First-principles data

A C atom (bonded to 3 H and N; one of 8 alike) of intact adsorbed Hf(NMe2)4 on surface-fluorinated (-111)-oriented monoclinic HfO2 (fluorine areal density 18.3 nm⁻²) (surface concentration Γ = 0.76 nm⁻²) was studied in r2SCAN ΔSCF on r2SCAN+rVV10 geometries (remark: its lab check passed, but had no case like this; the surface is metastable, as it has a lower form; a bond of the surface opens), where its core-level C 1s binding energy (from the vacuum level of the adsorbate-free surface, calibrated to one measured line) equals 292.31 eV.
Within RPBE-D3//r2SCAN+rVV10, HfCl4/a-Al2O3 with 7.2 surface OH groups per nm² (intact molecule, surface coverage 0.90 nm^-2) (remark: not checked against measurements; one small patch, and a learned potential made the glass; the surface is metastable, as it has a lower form; a bond of the surface opens) is found to have an adsorption energy (negative if bound) of -1.84 eV.
An O atom (of a hydroxyl; neighbours Zn at 2.12 Å (which has 4 O), Zn at 2.18 Å (4 O), In at 2.22 Å (5 O); H at 0.972 Å; 0.97 Å from the defect) at interstitial H (charge +1; as a hydroxyl; nearest metals Zn at 2.5 Å, Zn at 2.6 Å, In at 2.7 Å, In at 3.0 Å and Zn at 3.3 Å) in amorphous In-Ga-Zn-O (In:Ga:Zn = 5:1:6) was studied in HSE06 on r2SCAN geometries (remark: such values missed their lab check; a learned potential made the glass), where its quadrupole coupling C_Q of ¹⁷O equals -5.95 MHz and its field-gradient asymmetry η equals 0.46.
Within PBE0-D3(BJ)//ωB97X-D3(BJ), the electron-impact fragmentation of Ru(CO)4(OH2) gas into the anion Ru(CO)4⁻ and the cation H2O⁺ (remark: not checked against measurements) is found to have a thermochemical threshold energy at 0 K of 10.75 eV.
C on Si's site next to Mg on Si's site in alpha-quartz SiO2 [P3221] (charge -2, C1 symmetry, local vibrational mode: the 3rd highest of 4, in a phonon gap) was studied in r2SCAN, where its share of the mode's kinetic energy (on an O 1.44 Å from the defect's C) equals 0.23, its share of the mode's kinetic energy (on the defect's C) equals 0.20, its share of the mode's kinetic energy (on a nearby Si, the higher in share of 2 such) equals 0.17, its share of the mode's kinetic energy (on an O 1.45 Å from the defect's C) equals 0.14, its share of the mode's kinetic energy (on a nearby Si, the lower in share of 2 such) equals 0.13 and its share of the mode's kinetic energy (on an O 1.27 Å from the defect's C) equals 0.04.
Within r2SCAN, a substrate-free layer, 1.89 nm thick, parallel to the (111) plane of scandium trialuminide (Al3Sc) [#221] (8 atomic layers thick, top surface covered by an ordered oxygen overlayer at 3.5 atoms nm⁻², T = 300 K, current ∥ [10-1]) (remark: not checked against measurements) is found to have a ballistic conductance per width (Fermi level shifted by -0.2 eV) of 9.74 G₀/nm, a ballistic conductance per width (Fermi level shifted by -0.1 eV) of 8.32 G₀/nm, a ballistic conductance per width (Fermi level shifted by +0.1 eV) of 7.65 G₀/nm and a ballistic conductance per width (Fermi level shifted by +0.2 eV) of 8.74 G₀/nm.
A C atom (bonded to 2 N) of gaseous 1,3-dimethylimidazol-2-ylidene (IMe) (isolated-molecule calculation) was studied in r2SCAN ΔSCF on r2SCAN+rVV10 geometries, where its core-level C 1s binding energy (from the vacuum level, calibrated to one measured line) equals 290.05 eV, its core-level C 1s binding-energy shift (relative to C bonded to 4 H in gaseous CH4) equals -0.79 eV, its initial-state part of the C 1s shift (relative to C bonded to 4 H in gaseous CH4) equals 0.66 eV and its final-state (screening) part of the C 1s shift (relative to C bonded to 4 H in gaseous CH4) equals -1.45 eV.
gaseous TaMeCl2⁺ (doublet, cation of: dichloro(methyl)tantalum) was studied in ωB97X-D3(BJ), where its Ta-C distance equals 2.055 Å, its Ta-Cl distance (center to ligand) equals 2.209 Å, its C-Ta-Cl angle equals 114 degrees and its Cl-Ta-Cl angle equals 122 degrees.
Within ωB97M-V/SMD//B3LYP-D4, the aqueous-phase water attack that breaks the Si-N bond of the Si oxynitride model cluster Si(OSiH3)2(OH)-NHSiH3 (associative pathway in pure water, 3 extra explicit H2O) (remark: this method missed its lab check; ωB97M-V's Si-N barriers are far below those from measured etch rates) is found to have a Gibbs energy barrier at 25 °C (largest rise from the reactants or any minimum reached first) of 83.1 kJ/mol and a log10 of the Eyring rate per bond in s⁻¹ (25 °C, in pure water) of -1.8.
The etch step HF(g) → F (on 1 Ru) + H (on 1 O) (HF splitting its H-F bond, starting over Ru and O) on Ru(0001), with a quarter layer of O in hcp hollows (2×2) (cell area 1.01 nm²) was studied in transition-state theory on RPBE//r2SCAN+rVV10 (remark: not checked against measurements), where its log10 of the rate of crossing the barrier in s⁻¹ (from the gas at 1 Torr, per free site, 600 °C) equals 1.7.
the gas-phase dissociative electron attachment e⁻ + Ni(PMe3) → Ni⁻ + PMe3 was studied in B2GP-PLYP-D3(BJ)//ωB97X-D3(BJ) (remark: not checked against measurements; the double hybrid and the other functionals disagree; a ground state's spin is unsure), where its thermochemical threshold energy at 0 K equals 1.35 eV.
trinickel boride (Ni3B) [#62] was studied in r2SCAN+rVV10//rev-vdW-DF2 (remark: not checked against measurements), where its harmonic enthalpy of formation at 298 K equals -0.250 eV/atom.